DFT results

Q: What does r²SCAN give for Ca7Co8N8 (P-4m2)?
A: The ρ_calc is 4.07 g/cm³, the energy relative to the most stable decomposition products is 97 meV/atom, the atomization energy per atom is 4.50 eV atom⁻¹ and the electronic density of states at the Fermi level N(E_F) is 0.22 per eV per atom.

Q: What does r²SCAN give for Pt2AgB (P63/mmc)?
A: The net magnetization is 0.00 μB/atom.

Q: What does r²SCAN give for Cu at an interstitial site in PbGeO4 (Pbcn) (remark: may include the filling of a band)?
A: The single-atom copper binding energy in the host is -0.46 eV.

Q: What does r²SCAN give for Ac2CdO4 (Pbca)?
A: The theoretical bandgap is 2.25 eV.

Task: estimate the r²SCAN result for Lu7GeNb7WO32 (P2).
Answer: electronic contribution to the dielectric constant from r2SCAN 4.84

Q: What does the study of a defect (r2SCAN+rVV10, against HSE06's band edges) give for H at an interstitial site in ScSbSe3 (R3m)?
A: The ΔH_f of the defect at E_F = E_VBM + E_g/2 in its most favorable growth limit is 1.50 eV.

Q: What does the study of a defect (r2SCAN, against HSE06's band edges) give for a Ni atom occupying a Cu lattice site in Cu2ZnSiTeSe3 (Cm)?
A: The ΔH_f of the defect at E_F = E_VBM + E_g/2 in its most favorable growth limit is 1.08 eV.

Task: estimate the HSE06 result for TlBO3 (R-3c).
Answer: theoretical bandgap 2.22 eV

Measurements on Si3N4 (hexagonal) find a Young's modulus of 310 GPa. Measurements on Si3N4 (phase not stated) find a shear modulus of 123 GPa (ceramic, hot-pressed).
Task: estimate the r²SCAN result for Si3N4 (P6/m).
Answer: shear modulus G 94 GPa and E-modulus 235 GPa

Experiment gives Cu3AsS4 (phase not stated) a formation enthalpy of -172.2 kJ/mol, or -0.2231 eV/atom (298 K, EMF).
Q: What does HSE06+D3 give for tetragonal Cu3AsS4?
A: The formation energy per atom is -0.28 eV atom⁻¹.

Q: What does r²SCAN give for the (001) surface of Ti3NbGaGe7 (Imm2)?
A: The surface energy is 1.18 J/m2.

Q: What does r²SCAN give for Hf2SnN4 (Imma)?
A: The bulk modulus K is 213 GPa.

Q: What does RPA, on RPBE's structures give for the (001) surface of MgRuSi (P4/nmm) (sites: 1)?
A: The RPA adsorption energy of H is -0.38 eV, the ΔE_ads of CO at the RPA level is -0.48 eV and the ΔE_H* − ΔE_CO* at the RPA level is 0.10 eV.

Task: estimate the r²SCAN result for Mn3Al2Sn (P4/mmm).
Answer: formation energy per atom -0.14 eV atom⁻¹

Task: estimate the r²SCAN result for CaAgSnSbO6 (R-3).
Answer: formation energy per atom -1.80 eV atom⁻¹

Q: What does r²SCAN give for SnMo2O8 (P-3m1)?
A: The theoretical bandgap is 4.14 eV.

Task: estimate the r²SCAN result for Cu at an interstitial site in ordered Mg0.75Hg0.25S (P-43m).
Answer: volume occupied by a single inserted Cu atom 16.0 Å³ and Cu-induced change in net cell magnetic moment (one atom added) 0.00 Bohr magnetons

Task: estimate the PBEsol result for NbW2B (Cmcm).
Answer: theoretical bandgap 0.00 eV

Q: What does r2SCAN+rVV10 give for a (104)-oriented surface of AgHgCdTe3 (P-1)?
A: The surface energy is 0.36 J/m2.

Task: estimate the r²SCAN result for Pd6CuTe (C2/m).
Answer: ρ_calc 11.20 g/cm³, energy relative to the most stable decomposition products 31 meV/atom, atomization energy per atom 4.00 eV atom⁻¹ and electronic density of states at the Fermi level N(E_F) 0.42 per eV per atom

Q: What does r2SCAN+rVV10 give for Sc7Ta2N11 (P4/mmm)?
A: The theoretical bandgap is 0.00 eV.

Task: estimate the r2SCANh result for Ti3B8O6N8 (P-3).
Answer: theoretical bandgap 1.65 eV

Q: What does r²SCAN give for Ba3HfO5 (P4/mmm)?
A: The volume per atom is 17.9 Å^3/atom.

Task: estimate the r²SCAN result for NaBa4Lu3H6O6 (I4/mmm).
Answer: volume per atom 16.2 Å^3/atom

Q: What does r²SCAN give for K5NaLiAl3Ge2O12 (P1)?
A: The bulk modulus K is 62 GPa.

Q: What does r²SCAN give for NaBa2Sr2SiS4 (I-4)?
A: The formation energy per atom is -1.92 eV atom⁻¹.

Task: estimate the r²SCAN result for Tl2Fe2O7 (Fd-3m).
Answer: highest magnetic moment on any atom 1.86 Bohr magnetons, saturation magnetic polarisation J_s 0.00 T and ferromagnetic stabilization energy relative to the lowest competing magnetic order -219.1 meV per magnetic atom

Q: What does r2SCAN+rVV10 give for LiAsTeO6 (P321)?
A: The shear modulus G is 83 GPa and the E-modulus is 207 GPa.

Task: estimate the r²SCAN result for a (112)-oriented surface of Ba3ZnO4 (P4/mmm).
Answer: surface energy 0.71 J/m2

Task: estimate the r²SCAN result for Cu2Au7 (P-31m).
Answer: net magnetization 0.00 μB/atom

Task: estimate the HSE06 result for K2YF5 (Cmcm).
Answer: theoretical bandgap 8.16 eV

Task: estimate the r2SCAN+rVV10 result for the (11-20) surface of KAlSi3CS6 (R3m).
Answer: surface energy 0.71 J/m2